{"compound": "tetragonal HgAg₂GeTe₄ (001)", "space_group": "I4̄", "method": "r2SCAN+rVV10", "remark": "may be polar", "surface energy [J/m^2]": 0.4}
{"compound": "monoclinic MoSn₇Hg₈Ag₁₆Se₃₂", "space_group": "Cm", "method": "r2SCAN+rVV10", "remark": "the magnetic order is undecided", "max. atomic moment [μ_B]": 1.19, "saturation magnetisation μ_0M_s [T]": 0.01, "E(lowest non-FM order) − E(FM) [meV per magnetic atom]": 0.0}
{"compound": "monoclinic Bi₈Ga₁₅CrP₈", "space_group": "C2", "method": "r2SCAN+rVV10", "shear modulus G [GPa]": 34, "Young's modulus [GPa]": 86}
{"compound": "tetragonal Pd₅YTe", "space_group": "P4/mmm", "method": "r²SCAN", "formation energy from the elements [eV per atom]": -0.6}